Simulation summary

compound  symmetry  functional  result
Ca3Ni3Ge  Cmcm  r²SCAN  plasma frequency ω_p 3.05 eV; v_F,rms 3.04 ×10⁵ m/s; ρ_0 × λ 18.2 ×10⁻¹⁶ Ω m²; minimum plasma frequency 1.85 eV; maximum plasma frequency 4.05 eV; ρ_0λ along the best axis 12.0 ×10⁻¹⁶ Ω m²
Ni7Cu3  C2/m  r²SCAN  plasma frequency ω_p 5.73 eV; v_F,rms 4.25 ×10⁵ m/s; ρ_0 × λ 8.25 ×10⁻¹⁶ Ω m²; minimum plasma frequency 5.47 eV; maximum plasma frequency 6.03 eV; ρ_0λ along the best axis 7.26 ×10⁻¹⁶ Ω m²
Mn4Ni15Zn  P4/mmm  r²SCAN  plasma frequency ω_p 4.87 eV; v_F,rms 4.44 ×10⁵ m/s; ρ_0 × λ 10.9 ×10⁻¹⁶ Ω m²; minimum plasma frequency 4.62 eV; maximum plasma frequency 5.00 eV; ρ_0λ along the best axis 9.83 ×10⁻¹⁶ Ω m²
Y5Ni2Ga  I4/mcm  r²SCAN  plasma frequency ω_p 2.16 eV; v_F,rms 2.17 ×10⁵ m/s; ρ_0 × λ 25.0 ×10⁻¹⁶ Ω m²; minimum plasma frequency 2.15 eV; maximum plasma frequency 2.18 eV; ρ_0λ along the best axis 24.4 ×10⁻¹⁶ Ω m²
SrLa6In5  Immm  r²SCAN  plasma frequency ω_p 2.00 eV; v_F,rms 2.45 ×10⁵ m/s; ρ_0 × λ 33.4 ×10⁻¹⁶ Ω m²; minimum plasma frequency 1.81 eV; maximum plasma frequency 2.10 eV; ρ_0λ along the best axis 29.9 ×10⁻¹⁶ Ω m²
Mg11Ir4In9  Cmmm  r²SCAN  plasma frequency ω_p 4.03 eV; v_F,rms 6.14 ×10⁵ m/s; ρ_0 × λ 19.8 ×10⁻¹⁶ Ω m²; minimum plasma frequency 3.67 eV; maximum plasma frequency 4.28 eV; ρ_0λ along the best axis 17.7 ×10⁻¹⁶ Ω m²
Ti3PdC  Imma  r²SCAN  plasma frequency ω_p 2.72 eV; v_F,rms 3.10 ×10⁵ m/s; ρ_0 × λ 22.3 ×10⁻¹⁶ Ω m²; minimum plasma frequency 2.48 eV; maximum plasma frequency 2.84 eV; ρ_0λ along the best axis 20.3 ×10⁻¹⁶ Ω m²
Ti3SnC  Cmcm  r²SCAN  plasma frequency ω_p 3.26 eV; v_F,rms 3.44 ×10⁵ m/s; ρ_0 × λ 16.3 ×10⁻¹⁶ Ω m²; minimum plasma frequency 2.03 eV; maximum plasma frequency 4.29 eV; ρ_0λ along the best axis 9.73 ×10⁻¹⁶ Ω m²
SrPt2In2  P2_1/m  r²SCAN  plasma frequency ω_p 4.51 eV; v_F,rms 6.37 ×10⁵ m/s; ρ_0 × λ 16.0 ×10⁻¹⁶ Ω m²; minimum plasma frequency 3.22 eV; maximum plasma frequency 5.30 eV; ρ_0λ along the best axis 11.5 ×10⁻¹⁶ Ω m²
YIrIn  P-62m  r²SCAN  plasma frequency ω_p 3.21 eV; v_F,rms 3.82 ×10⁵ m/s; ρ_0 × λ 19.7 ×10⁻¹⁶ Ω m²; minimum plasma frequency 2.60 eV; maximum plasma frequency 4.16 eV; ρ_0λ along the best axis 11.6 ×10⁻¹⁶ Ω m²
CuAgSn  F-43m  r²SCAN  plasma frequency ω_p 8.37 eV; v_F,rms 12.1 ×10⁵ m/s; ρ_0 × λ 8.60 ×10⁻¹⁶ Ω m²
Mg3Pd12Te  P4/mmm  r²SCAN  plasma frequency ω_p 3.46 eV; v_F,rms 2.75 ×10⁵ m/s; ρ_0 × λ 14.1 ×10⁻¹⁶ Ω m²; minimum plasma frequency 3.13 eV; maximum plasma frequency 3.62 eV; ρ_0λ along the best axis 12.6 ×10⁻¹⁶ Ω m²
La3Ni2Rh7  R-3m  r²SCAN  plasma frequency ω_p 3.02 eV; v_F,rms 2.82 ×10⁵ m/s; ρ_0 × λ 16.5 ×10⁻¹⁶ Ω m²; minimum plasma frequency 2.48 eV; maximum plasma frequency 3.25 eV; ρ_0λ along the best axis 14.8 ×10⁻¹⁶ Ω m²
Cu6Zn2Ge  P-1  r²SCAN  plasma frequency ω_p 7.22 eV; v_F,rms 9.90 ×10⁵ m/s; ρ_0 × λ 9.85 ×10⁻¹⁶ Ω m²; minimum plasma frequency 7.03 eV; maximum plasma frequency 7.42 eV; ρ_0λ along the best axis 9.12 ×10⁻¹⁶ Ω m²
Y3Co2Ag  P4/mmm  r²SCAN  plasma frequency ω_p 3.26 eV; v_F,rms 4.28 ×10⁵ m/s; ρ_0 × λ 21.0 ×10⁻¹⁶ Ω m²; minimum plasma frequency 1.88 eV; maximum plasma frequency 3.77 eV; ρ_0λ along the best axis 16.2 ×10⁻¹⁶ Ω m²
ZnGa5Al  P4/mmm  r²SCAN  plasma frequency ω_p 9.09 eV; v_F,rms 12.7 ×10⁵ m/s; ρ_0 × λ 7.89 ×10⁻¹⁶ Ω m²; minimum plasma frequency 7.85 eV; maximum plasma frequency 9.65 eV; ρ_0λ along the best axis 7.10 ×10⁻¹⁶ Ω m²
La5Ru2Ag2  Cmce  r²SCAN  plasma frequency ω_p 2.33 eV; v_F,rms 3.18 ×10⁵ m/s; ρ_0 × λ 31.5 ×10⁻¹⁶ Ω m²; minimum plasma frequency 1.68 eV; maximum plasma frequency 2.94 eV; ρ_0λ along the best axis 21.9 ×10⁻¹⁶ Ω m²
La2Pt4SnGe3  P-4m2  r²SCAN  plasma frequency ω_p 4.52 eV; v_F,rms 5.06 ×10⁵ m/s; ρ_0 × λ 13.2 ×10⁻¹⁶ Ω m²; minimum plasma frequency 2.90 eV; maximum plasma frequency 5.14 eV; ρ_0λ along the best axis 10.4 ×10⁻¹⁶ Ω m²
Hf2PdZn3  P6/mmm  r²SCAN  plasma frequency ω_p 3.96 eV; v_F,rms 3.95 ×10⁵ m/s; ρ_0 × λ 13.7 ×10⁻¹⁶ Ω m²; minimum plasma frequency 3.19 eV; maximum plasma frequency 5.17 eV; ρ_0λ along the best axis 8.09 ×10⁻¹⁶ Ω m²
HfOs  Pm-3m  r²SCAN  plasma frequency ω_p 4.03 eV; v_F,rms 9.11 ×10⁵ m/s; ρ_0 × λ 27.8 ×10⁻¹⁶ Ω m²
Ba2PtIn3  Cm  r²SCAN  plasma frequency ω_p 2.53 eV; v_F,rms 5.03 ×10⁵ m/s; ρ_0 × λ 42.3 ×10⁻¹⁶ Ω m²; minimum plasma frequency 1.62 eV; maximum plasma frequency 3.04 eV; ρ_0λ along the best axis 26.5 ×10⁻¹⁶ Ω m²
FeB-type NdPt  -  r²SCAN  plasma frequency ω_p 3.73 eV; v_F,rms 4.87 ×10⁵ m/s; ρ_0 × λ 18.0 ×10⁻¹⁶ Ω m²; minimum plasma frequency 3.00 eV; maximum plasma frequency 4.13 eV; ρ_0λ along the best axis 14.2 ×10⁻¹⁶ Ω m²
Sc5Rh2PdIn2  P4/mbm  r²SCAN  plasma frequency ω_p 2.77 eV; v_F,rms 2.94 ×10⁵ m/s; ρ_0 × λ 21.8 ×10⁻¹⁶ Ω m²; minimum plasma frequency 2.28 eV; maximum plasma frequency 3.55 eV; ρ_0λ along the best axis 16.8 ×10⁻¹⁶ Ω m²
ZnGa4Sn  C2/m  r²SCAN  plasma frequency ω_p 6.26 eV; v_F,rms 9.13 ×10⁵ m/s; ρ_0 × λ 12.1 ×10⁻¹⁶ Ω m²; minimum plasma frequency 5.42 eV; maximum plasma frequency 6.71 eV; ρ_0λ along the best axis 11.0 ×10⁻¹⁶ Ω m²
Sr2Au5Ga3  P-4m2  r²SCAN  plasma frequency ω_p 4.94 eV; v_F,rms 9.12 ×10⁵ m/s; ρ_0 × λ 19.3 ×10⁻¹⁶ Ω m²; minimum plasma frequency 2.58 eV; maximum plasma frequency 5.76 eV; ρ_0λ along the best axis 14.4 ×10⁻¹⁶ Ω m²
Y2Rh4Ga3Ge  P-4m2  r²SCAN  plasma frequency ω_p 3.89 eV; v_F,rms 4.47 ×10⁵ m/s; ρ_0 × λ 16.0 ×10⁻¹⁶ Ω m²; minimum plasma frequency 2.89 eV; maximum plasma frequency 4.30 eV; ρ_0λ along the best axis 13.0 ×10⁻¹⁶ Ω m²
Ti2NiB2  P4/mbm  r²SCAN  plasma frequency ω_p 2.66 eV; v_F,rms 2.25 ×10⁵ m/s; ρ_0 × λ 17.1 ×10⁻¹⁶ Ω m²; minimum plasma frequency 2.34 eV; maximum plasma frequency 3.21 eV; ρ_0λ along the best axis 12.9 ×10⁻¹⁶ Ω m²
Sc4Si2N  I4/mmm  r²SCAN  plasma frequency ω_p 2.33 eV; v_F,rms 2.23 ×10⁵ m/s; ρ_0 × λ 22.6 ×10⁻¹⁶ Ω m²; minimum plasma frequency 2.29 eV; maximum plasma frequency 2.35 eV; ρ_0λ along the best axis 21.8 ×10⁻¹⁶ Ω m²
La2NiPt4Si3  P-4m2  r²SCAN  plasma frequency ω_p 3.81 eV; v_F,rms 3.78 ×10⁵ m/s; ρ_0 × λ 14.1 ×10⁻¹⁶ Ω m²; minimum plasma frequency 1.96 eV; maximum plasma frequency 4.46 eV; ρ_0λ along the best axis 10.6 ×10⁻¹⁶ Ω m²
Fe2Pt  I4_1/amd  r²SCAN  plasma frequency ω_p 5.18 eV; v_F,rms 4.63 ×10⁵ m/s; ρ_0 × λ 11.8 ×10⁻¹⁶ Ω m²; minimum plasma frequency 4.44 eV; maximum plasma frequency 5.51 eV; ρ_0λ along the best axis 9.94 ×10⁻¹⁶ Ω m²
Cr5Rh6Ir  Immm  r²SCAN  plasma frequency ω_p 3.70 eV; v_F,rms 3.04 ×10⁵ m/s; ρ_0 × λ 12.4 ×10⁻¹⁶ Ω m²; minimum plasma frequency 3.39 eV; maximum plasma frequency 4.21 eV; ρ_0λ along the best axis 9.41 ×10⁻¹⁶ Ω m²
Sr2NiGa3  Pmm2  r²SCAN  plasma frequency ω_p 4.06 eV; v_F,rms 4.66 ×10⁵ m/s; ρ_0 × λ 15.7 ×10⁻¹⁶ Ω m²; minimum plasma frequency 2.89 eV; maximum plasma frequency 4.58 eV; ρ_0λ along the best axis 13.4 ×10⁻¹⁶ Ω m²